DFT results

- gaseous P(SH), name: (sulfanyl)phosphorus: ωB97M-V//ωB97X-D3(BJ) (remark: a ground state's spin is unsure) P 3p share of the orbital emptied by vertical ionization 67 %, S 3p share of the orbital emptied by vertical ionization 32 %, root-mean-square radius of the orbital emptied by vertical ionization 1.7 Å
- gaseous PMe2(OtBu), name: (tert-butoxy)dimethylphosphine: ωB97M-V//ωB97X-D3(BJ) P 3p share of the orbital emptied by vertical ionization 52 %, O 2p share of the orbital emptied by vertical ionization 14 %, P 3s share of the orbital emptied by vertical ionization 13 %, C 2p share of the orbital emptied by vertical ionization 10 %, H 1s share of the orbital emptied by vertical ionization 7 %, root-mean-square radius of the orbital emptied by vertical ionization 1.7 Å
- gaseous PI, name: phosphorus monoiodide: ωB97M-V//ωB97X-D3(BJ) P 3p share of the orbital emptied by vertical ionization 71 %, I 5p share of the orbital emptied by vertical ionization 28 %, root-mean-square radius of the orbital emptied by vertical ionization 1.8 Å
- gaseous SiF4(PMe3), name: tetrafluoro(trimethylphosphine)silicon: ωB97M-V//ωB97X-D3(BJ) P 3p share of the orbital emptied by vertical ionization 45 %, F 2p share of the orbital emptied by vertical ionization 22 %, C 2p share of the orbital emptied by vertical ionization 10 %, H 1s share of the orbital emptied by vertical ionization 8 %, P 3s share of the orbital emptied by vertical ionization 6 %, root-mean-square radius of the orbital emptied by vertical ionization 1.9 Å
- gaseous PH(NH2), name: amidohydridophosphorus: ωB97M-V//ωB97X-D3(BJ) (remark: a structure keeps a stray imaginary mode) P 3p share of the orbital emptied by vertical ionization 76 %, N 2p share of the orbital emptied by vertical ionization 22 %, root-mean-square radius of the orbital emptied by vertical ionization 1.6 Å
- gaseous PBr, name: phosphorus monobromide: ωB97M-V//ωB97X-D3(BJ) P 3p share of the orbital emptied by vertical ionization 78 %, Br 4p share of the orbital emptied by vertical ionization 21 %, root-mean-square radius of the orbital emptied by vertical ionization 1.6 Å
- gaseous PH2(OH), name: hydroxyphosphine: ωB97M-V//ωB97X-D3(BJ) P 3p share of the orbital emptied by vertical ionization 60 %, P 3s share of the orbital emptied by vertical ionization 15 %, O 2p share of the orbital emptied by vertical ionization 15 %, H 1s share of the orbital emptied by vertical ionization 7 %, root-mean-square radius of the orbital emptied by vertical ionization 1.5 Å
- gaseous PCl2, name: phosphorus dichloride: ωB97M-V//ωB97X-D3(BJ) P 3p share of the orbital emptied by vertical ionization 71 %, Cl 3p share of the orbital emptied by vertical ionization 27 %, root-mean-square radius of the orbital emptied by vertical ionization 1.7 Å
- gaseous PHMe, name: hydrido(methyl)phosphorus: ωB97M-V//ωB97X-D3(BJ) P 3p share of the orbital emptied by vertical ionization 93 %, H 1s share of the orbital emptied by vertical ionization 5 %, root-mean-square radius of the orbital emptied by vertical ionization 1.5 Å
- gaseous Ir(PF3)4, name: tetrakis(trifluorophosphine)iridium: ωB97M-V//ωB97X-D3(BJ) P 3p share of the orbital emptied by vertical ionization 34 %, Ir 5d share of the orbital emptied by vertical ionization 23 %, P 3s share of the orbital emptied by vertical ionization 16 %, F 2p share of the orbital emptied by vertical ionization 12 %, share of the orbital emptied by vertical ionization that lies outside the free atoms' occupied shells 13 %, root-mean-square radius of the orbital emptied by vertical ionization 2.0 Å
- gaseous PCl, name: phosphorus monochloride: ωB97M-V//ωB97X-D3(BJ) P 3p share of the orbital emptied by vertical ionization 81 %, Cl 3p share of the orbital emptied by vertical ionization 18 %, root-mean-square radius of the orbital emptied by vertical ionization 1.6 Å
- gaseous P(SiH3)3, name: tris(silyl)phosphine: ωB97M-V//ωB97X-D3(BJ) P 3p share of the orbital emptied by vertical ionization 67 %, H 1s share of the orbital emptied by vertical ionization 16 %, P 3s share of the orbital emptied by vertical ionization 9 %, Si 3p share of the orbital emptied by vertical ionization 6 %, root-mean-square radius of the orbital emptied by vertical ionization 1.9 Å